r²SCAN predicts that SrPd5 (space group No. 191) has a formation energy of -0.39 eV atom⁻¹.
In the lab, LaPt (Cmcm) shows a formation enthalpy of -199 kJ/mol (298 K, high temperature calorimetry). r²SCAN+rVV10 gives LaPt (space group Fm-3m) a formation energy of -1.19 eV atom⁻¹.
r²SCAN+rVV10 predicts that CsNiP (space group No. 63) has a formation energy of -0.46 eV atom⁻¹.
r²SCAN+rVV10 gives NaCaAs (space group No. 62) a formation energy of -1.04 eV atom⁻¹.
r²SCAN+rVV10 gives NaTh2As3 (space group No. 71) a formation energy of -1.31 eV atom⁻¹.
r²SCAN predicts that CaLa2Bi2Te3 (space group I4/mmm) has a formation energy of -1.50 eV atom⁻¹.
r²SCAN+rVV10 predicts that KSnBr3 (space group Pna21) has a formation energy of -1.29 eV atom⁻¹.
r²SCAN+rVV10 predicts that Na2Ti2As2N (space group No. 139) has a formation energy of -1.09 eV atom⁻¹.
r²SCAN gives LiCrSe2 (space group No. 164) a formation energy of -1.12 eV atom⁻¹.
r²SCAN gives VMoO5(OH) (space group No. 1) a formation energy of -2.02 eV atom⁻¹.
r²SCAN predicts that Zr2Ru3Si (space group No. 166) has a formation energy of -0.62 eV atom⁻¹.
r²SCAN predicts that alpha-TiPt has a formation energy of -1.00 eV atom⁻¹.
r²SCAN predicts that YBC (space group C2/m) has a formation energy of -0.58 eV atom⁻¹.
r²SCAN gives Ru2TiGe (space group Fm-3m) a formation energy of -0.76 eV atom⁻¹.
r²SCAN predicts that LuCrB4 (space group No. 55) has a formation energy of -0.73 eV atom⁻¹.
r²SCAN+rVV10 predicts that PdRhO2 (space group No. 166) has a formation energy of -0.76 eV atom⁻¹.
r²SCAN+rVV10 gives ZrTiCu (space group No. 107) a formation energy of -0.10 eV atom⁻¹.
r²SCAN predicts that SrGa2As2 (space group No. 166) has a formation energy of -0.78 eV atom⁻¹.
r²SCAN gives Ni3Zn5 (space group No. 123) a formation energy of -0.20 eV atom⁻¹.
r²SCAN+D4 gives ordered W0.5Mo0.5SeS (space group No. 187) a formation energy of -0.82 eV atom⁻¹.
rev-vdW-DF2 gives LiLaSi (space group No. 129) a formation energy of -0.54 eV atom⁻¹.
vdW-DF3-opt2 gives CaF (space group No. 129) a formation energy of -3.04 eV atom⁻¹.
r²SCAN predicts that Li3Y2Co9O18 (space group No. 12) has a formation energy of -1.85 eV atom⁻¹.
r²SCAN gives Ba4Pd3Si5 (space group No. 146) a formation energy of -0.70 eV atom⁻¹.